low-density a-InGaZnO₄ (ρ = 5.53 g/cm³), H atom (of a hydroxyl; nearest O at 0.973 and 2.01 Å; its O has Zn at 1.93 Å (which has 4 O), Zn at 1.98 Å (5 O)) at interstitial H (charge -1; as a hydroxyl; nearest metals Zn at 2.4 Å, Zn at 2.6 Å, In at 2.8 Å, Zn at 3.2 Å and In at 3.3 Å)
functional: HSE06 on r2SCAN geometries
remark: such values missed their lab check, which had only other elements; a learned potential made the glass; metals trap two of the electrons, and in HSE06 such forms are almost never as stable as charge +1
²H quadrupolar coupling constant (C_Q): 0.273 MHz
EFG asymmetry parameter η: 0.04

a-In–Ga–Zn–O with cation ratio In:Ga:Zn = 5:1:3, Zn atom (bonded to 4 O; 3.78 Å from the defect) at an O vacancy holding one H (charge +1; as H on metal; the missing O was bonded to 3 In and 1 Ga; nearest metals Ga at 1.8 Å, In at 2.2 Å, In at 2.3 Å, In at 2.3 Å and In at 3.4 Å)
functional: HSE06 on r2SCAN geometries
remark: such values missed their lab check; a learned potential made the glass
⁶⁷Zn NQCC (C_Q): 25.8 MHz

gaseous NHCl, name: chlorohydridonitrogen
functional: binary-encounter-Bethe (BEB) theory on Hartree-Fock orbitals with an ωB97M-V threshold
remark: not checked against measurements
total EI cross section (100 eV): 4.98 Å²
total EI cross section (200 eV): 3.99 Å²
total EI cross section (500 eV): 2.36 Å²
total EI cross section (1000 eV): 1.43 Å²

5-layer stack of WSe2 in AbA BaB AcA CaC AcA stacking, sites lettered from the bottom, anions in capitals
functional: rev-vdW-DF2
remark: not checked against measurements
valence-band maximum (VBM) vs. vacuum above the slab: -5.104 eV
CBM energy referenced to the top-surface vacuum level: -4.072 eV

amorphous SiO2 with 4.1 OH per nm², reaction O-H* + HfCp2Me2 → O-Hf(C5H5)2Me* + CH4 (HfCp2Me2 = bis(cyclopentadienyl)dimethylhafnium) at a full inhibitor layer of trimethoxy(propyl)silane (bound by Si(nPr)(OMe)3 + H* → SiC5H13O2* + CH4O; 2.8 per nm²), 1.45 nm² cell, gas at 10 Pa
functional: transition-state theory on r2SCAN+rVV10
remark: not checked against measurements; from a constrained structure, not a true saddle; one patch of a glass that a learned potential made; the final products' energy is unknown; the slab has a lower form; with estimated vibrations
log10 of the net turnover frequency in s⁻¹ at 150 °C, neglecting competing reactions: -49.8
log10 of the net turnover frequency in s⁻¹ at 250 °C, neglecting competing reactions: -40.7
log10 of the net turnover frequency in s⁻¹ at 350 °C, neglecting competing reactions: -34.4

NiAl (Pm3̄m), Ga substituting for Al at the (112) antiphase boundary, with a shift of 1/2[11-1]
functional: r²SCAN
remark: not checked against measurements
segregation energy at the site closest to the fault plane (negative = bound): -0.130 eV

electron-impact dissociative attachment of BClI₂ gas forming BI₂ and Cl⁻
functional: ωB97M-V//ωB97X-D3(BJ)
remark: not checked against measurements
0 K thermochemical threshold energy: 1.47 eV

amorphous oxide of In and Zn in the atomic ratio 5:1, In atom (neighbours O at 2.12, 2.13, 2.13, 2.15 and 2.18 Å; nearest metal Zn at 2.98 Å; 4.74 Å from the defect) at an O vacancy (charge +1; the missing O was bonded to 1 In and 2 Zn; nearest metals In at 1.7 Å, Zn at 2.1 Å, Zn at 2.7 Å, In at 3.6 Å and In at 3.6 Å)
functional: r²SCAN
remark: a learned potential made the glass; this form is never the stable one in HSE06
atomic s spin population ρ_s in the PAW sphere: 0.002 electrons
α minus β p-electron population in the atom's PAW sphere: 0.002 electrons
d contribution to the atomic spin moment inside the PAW sphere: 0.001 electrons

Si(100)-(2×1), with one F on each dimer atom, N atom (bonded to 2 C, and to Si of the surface) of intact adsorbed pyridine, coverage 0.85 per nm²
functional: r2SCAN ΔSCF on r2SCAN+rVV10 geometries
remark: not checked against measurements; at best metastable, as a reacted form is lower
initial-state part of the N 1s shift (relative to N bonded to 2 C in gaseous pyridine): 4.29 eV

the aqueous cleavage of the Sn-O bond of Sn(OH)3-OSi(OH)3 (a cluster model of a silicate of Sn) by water, 3 further explicit waters, in pure water, hydrolysis
functional: ωB97M-V/SMD//B3LYP-D4
remark: this method missed its lab check; includes the metal's uptake of water; the metal may hold too few waters; forms with a further bridge, which can be much lower, were left out
free energy of the pre-reaction complex with respect to the isolated reactants at 25 °C: -44.8 kJ/mol
Gibbs free energy change from the separated reactants to the product complex at 25 °C: -16.7 kJ/mol

initially bare bixbyite Y₂O₃(111) surface at an adsorbed HF coverage of 9.3 nm⁻², 1.94 nm² cell
functional: r2SCAN+rVV10
remark: a rebuilt layer, which a real surface needn't reach
pre-modification mean Bader charge of surface Y that becomes bonded to 1 added F: 2.20 e
post-modification mean Bader charge of surface Y bound to 1 added F: 2.25 e
mean Y–O back-bond length before modification, for back bonds that stay intact, surface Y bonded to 1 of the added F: 2.287 Å
average length of the unbroken Y–O back bonds after surface modification, for surface Y atoms with 1 added F attached: 2.317 Å

Ga dangling bond backed by two As atoms and one O atom near the Al₂O₃ interface with the cation-terminated (001) face of In₀.₅Ga₀.₅As, 0.5 Å into the In0.5Ga0.5As from interface 2, the lower cation-terminated (001) face of In0.5Ga0.5As against Al2O3, total charge 0, reaction: Ga• + H2O → Ga-OH + H
functional: RPBE
remark: one path at one site in one model; the released atom ends up bonded, not free; the products have a lower arrangement; not checked against measurements
reverse barrier: 0.21 eV

clean TiN(100), reaction [C4H10O3P]* + Mo(PhEt)2 → [C4H10O3P]Mo(PhEt)* + PhEt (Mo(PhEt)2 = bis(ethylbenzene)molybdenum) at a full inhibitor layer of butylphosphonic acid (bound by BuPO3H2 → PC4H10O3* + ½ H2; 5.6 per nm²), 1.78 nm² cell, gas at 10 Pa
functional: transition-state theory on rev-vdW-DF2//r2SCAN+rVV10
remark: not checked against measurements; from a constrained structure, not a true saddle; with estimated vibrations
log10 k_fwd (k_fwd in s⁻¹, adsorbed reactant) at 250 °C: -71.8

CH₃C(CH₂)(CH₃)NH₂* on Ni(111)
functional: optB88-vdW//rev-vdW-DF2
remark: the same calculation in rev-vdW-DF2 missed its lab check
energy of formation from CH₄(g), NH₃(g) and H₂(g): 2.05 eV

bare Al(100) following oxygen adsorption, 9.4 × 10¹⁴ cm⁻² O added, reaction 1/2 O2(g) → O(surface), 1.27 nm² cell
functional: RPBE//r2SCAN+rVV10
remark: r2SCAN+rVV10 missed its lab check; a rebuilt layer, which a real surface needn't reach
average reaction energy from zero to this coverage: -4.23 eV
mean ΔE_rxn from 6.3 nm⁻² up to this coverage: -4.35 eV

AsH₃ adsorbate on hydroxylated rutile SnO₂(110) with surface densities of 4.7 nm⁻² terminal OH and 4.7 nm⁻² bridging OH, coverage 0.78 per nm², reacted: split into AsH2 (on O) and H (on O), 1 As-H bond opened
functional: r2SCAN+rVV10
remark: not checked against measurements; electrons probably enter the slab's conduction band, so it's sensitive to the cell and method; depends on the slab's thickness; other products may be lower
energy change on reactive adsorption of the gas-phase molecule (negative if exothermic): 0.68 eV

Au vacancy on Al/Au-terminated fluorite AuAl2(110), ideal cut
functional: r2SCAN + transition-state theory with r2SCAN vibrations
remark: this method missed its lab check on pure metals' adatoms; its lowest form is Al vacancy plus Al on Au's site; a lower path may exist; may depend on the cell's size; this ideal face wouldn't be stable in equilibrium
decimal logarithm of the defect diffusivity in cm²/s for surface migration across [1̄10] at 300 °C: -16.0
log₁₀ δD (surface mass transport, cm³/s, 100 °C, across [1̄10], stoichiometric): -47.3
log₁₀ δD (surface mass transport, cm³/s, 300 °C, across [1̄10], stoichiometric): -33.3
log₁₀ δD (surface mass transport, cm³/s, 400 °C, across [1̄10], stoichiometric): -29.4

wurtzite AlN with 4.17% In and 4.17% Y on the cation sublattice, stress-free, one quasi-random Al44In2Y2N48 cell
functional: r2SCAN+rVV10
mass density: 3.624 g/cm^3
effective polar phonon frequency perpendicular to c: 646 cm⁻¹
effective polar-mode frequency along the c-axis: 586 cm⁻¹

H atom loss from gaseous ZnH(NH₂) to form Zn(NH₂)
functional: ωB97M-V//ωB97X-D3(BJ)
remark: not checked against measurements
energy required to break the bond at T = 0 K: 3.52 eV

beta-Ga₂O₃ (C2/m), W(Ga) center, on the Ga site with 6 O neighbours at a mean 2.00 Å, net spin 0 μB at charge +3 and 1 μB at charge +2
functional: r²SCAN
remark: the host also self-traps holes; such energies were too low in their lab check
photon energy of vertical emission on hole capture at charge +2, if radiative: 0.25 eV
optical ionization energy (vertical) for hole detrapping from charge +3: 2.29 eV

HfZrO₄ (Pc), nearest-neighbor V(O)–V(Zr) pair, polar orthorhombic phase, Hf and Zr in alternate (001) planes, charge -3, spin 1/2, on the O site with 1 Hf and 2 Zr at a mean 2.11 Å, about C1 symmetry, nucleus: Hf with 6 O at 2.02 to 2.22 Å, 3.53 Å from the atom with the most spin
functional: HSE
remark: the isotropic part lacks core polarization
¹⁷⁷Hf principal hyperfine coupling constant (smallest in magnitude): 180 MHz
¹⁷⁷Hf A-tensor eigenvalue of intermediate magnitude: 184 MHz
largest-magnitude principal value of the ¹⁷⁷Hf hyperfine tensor: 211 MHz

a-Si₃N₄ with 4.3 NH₂/nm² and 4.3 NH/nm², MoCl5 adsorbed on a full inhibitor layer of pivalic acid (bound by tBuCOOH + NH2* → C5H9O2* + NH3; 3.4 per nm²), 1.16 nm² cell
functional: rev-vdW-DF2//r2SCAN+rVV10
remark: not checked against measurements; one patch of a glass that a learned potential made; the slab has a lower form
E_ads of the molecule (negative = bound): -0.49 eV

HCl* on Co/Si-terminated CoSi(100)
functional: detailed balance with unit sticking on r2SCAN+rVV10//rev-vdW-DF2
remark: the same calculation in rev-vdW-DF2 missed its lab check on binding energies; the slab's lower magnetic state isn't used
base-10 logarithm of the desorption rate constant in s⁻¹ at 200 °C: 8.9
base-10 logarithm of the desorption rate constant in s⁻¹ at 300 °C: 9.8
base-10 logarithm of the desorption rate constant in s⁻¹ at 400 °C: 10.4

Br⁻ formation from gaseous CClBr₂I by electron-induced ion-pair dissociation, leaving CClBrI⁺
functional: B2GP-PLYP-D3(BJ)//ωB97X-D3(BJ)
remark: not checked against measurements
0 K thermochemical threshold energy: 6.65 eV